Within PET-OMAD-S (machine-learned potential), La2TaNbSe8 (C2) is found to have an incompressibility of 48 GPa.
KAlSbH (R3m) (+2% biaxial strain in the (0001) plane) was studied in r2SCAN+SOC, where its theoretical minimum vertical band gap equals 1.994 eV.
MoTi₂Hf (Immm) (in the unit cell of HfTi₂Cr) was studied in r2SCAN (remark: without LO-TO splitting), where its highest optical phonon frequency at Γ equals 259 cm-1.
Within r2SCAN, Hf₄N₃ (I4/mmm) (in the unit cell of Nb₄N₃) is found to have a basal-plane ρe-ph at 300 K of 37.01 uOhm cm, a ρc (phonon-limited, 300 K) of 32.71 uOhm cm, an electron-phonon coupling constant λ of 0.775 and an electron mean free path (EMFP) at 300 K of 4.305 nm.
CaCsP (P4/nmm) (at 8 GPa) was studied in PBE0, where its theoretical minimum vertical band gap equals 3.467 eV.
ZnPtRhSc (F4̄3m) was studied in r2SCAN, where its theoretical bandgap energy equals 0.00 eV.
In₆Ir (P4/mmm) (-1.5% biaxial strain parallel to (110)) was studied in r2SCAN, where its ε⊥ (normal to the (110) plane) equals 2.171 %.
Nb₂YGe₂ (I4/mmm) was studied in HSE12s, where its density of states within about 0.2 eV of the Fermi energy equals 0.238 states/eV per atom.
Within LDA, TlScCdF6 (P312) (remark: doubtful: it relaxed to a cell whose proportions differ from the given one's by over 8%) is found to have an average electron effective mass of 0.69 m_0.
Within PBEsol, Zn6S2TeSe3 (P1) (+0.75% uniaxial strain along [001]) is found to have a theoretical minimum vertical band gap of 1.286 eV.
L10 iron platinum (P4/mmm) (at 12 GPa) was studied in WC, where its theoretical bandgap energy equals 0.00 eV.
magnesium metastannate (P2₁/m) (-1.6% [010] uniaxial strain) was studied in PBEsol, where its strain-induced change in total energy equals 2.231 meV per atom and its uniaxial stress (tension positive) equals -3.419 GPa.
ReFeNb₁₀ (I4/mmm) was studied in LDA, where its density of states within about 0.4 eV of the Fermi energy equals 0.982 states/eV per atom, its spin polarisation near the Fermi level equals 2.55 % and its largest local magnetic moment (spin contribution) equals 0.931 μ_B.
Within PBEsol, BaCaCdSb2 (Cmc21) is found to have a mean atomic volume of 32.0 A^3/atom.
HfTiHg (P4/nmm) was studied in PET-OMAD-S (machine-learned potential), where its incompressibility equals 108 GPa.
Within PBEsol, Cu₂AgPS₄ (Pmn2₁) (+1.6% biaxial strain parallel to (001)) (remark: doubtful) is found to have a mean electronic dielectric constant ε∞ of 9.386 and a mean long-wavelength refractive index of 3.064.
Within r2SCAN, AgCuB₂S₂Se₂ (C2) (remark: doubtful: two programs disagree under PBEsol) is found to have an average electron effective mass of 0.52 m_0.
Within r2SCAN+D3(BJ), BiSbAlS₄Cl (Cm) (in the unit cell of BiSbAlS₄Br) is found to have a theoretical bandgap energy of 1.98 eV.
TaRb₂FrO₄ (I4̄2m) (-1% biaxial strain parallel to (001)) was studied in r2SCAN+D3(BJ)-ATM (remark: without LO-TO splitting), where its highest optical phonon frequency at Γ equals 837 cm-1.
BeZn5SSe5 (Pm) was studied in r2SCAN, where its mean atomic volume equals 21.2 A^3/atom.
Al₃InAs₂Sb₂ (R3m) was studied in r2SCAN, where its theoretical bandgap energy equals 0.82 eV.
Within HSE06, GaBN₂ (P4̄m2) is found to have a ρ_calc of 5.404 g/cm3, an average nearest-neighbor distance ⟨dNN⟩ of 1.702 angstrom, an average distance from Ga to its 4 nearest neighbors of 1.892 angstrom and an average distance from B to its 4 nearest neighbors of 1.639 angstrom.
Within HSE06, Al₄SrS₇ (C2/c) is found to have an average distance from Al to its 4 nearest neighbors of 2.255 angstrom.
Within GFN1-xTB (tight binding), Ga₆P₃As₂Sb (P4̄m2) (remark: without LO-TO splitting) is found to have a highest optical phonon frequency at Γ of 323 cm-1.
Ba₄SbP (P4/mmm) was studied in r2SCAN, where its mean atomic volume equals 42.0 A^3/atom.
NiMo (P4/nmm) (in the unit cell of TaNi) was studied in HSE06, where its wavenumber of the lowest-lying optical phonon at the Brillouin zone centre (negative if imaginary) equals -254.3 cm-1.
Within PET-MAD-S 1.6 (machine-learned potential), CdZn3S3Se (R3m) (+1.5% shear strain between [0001] and [11-20]) is found to have a strain-induced change in total energy of 0.273 meV per atom and a stress in shear of 0.295 GPa.
Within HSEsol, Ge₂Si₃ (R3m) is found to have a theoretical bandgap energy of 0.98 eV.
Cd₃BAsO₃ (P6₃/mmc) was studied in SevenNet-l3i5 (machine-learned potential), where its single-crystal elastic constant C44 equals 15.38 GPa, its Poisson's ratio from the Hill-averaged bulk and shear moduli equals 0.342, its longitudinal acoustic velocity (polycrystalline average) equals 3.999 km s⁻¹, its vt (polycrystal) equals 1.958 km s⁻¹ and its elastic-constant Debye temperature TD equals 261.6 K.
AlAg₆In (P6̄m2) was studied in LDA (remark: doubtful: it includes the strain energy of another functional's geometry), where its formation energy equals -0.06 eV per atom.
CuAl (Cmcm) was studied in mBEEF, where its density of states within about 0.2 eV of the Fermi energy equals 0.272 states/eV per atom and its average Fermi velocity equals 10.04 10⁵ m/s.
PdFe₂NbTi₂ (I4/mmm) was studied in MACE-MPA-0 (machine-learned potential), where its incompressibility equals 159 GPa.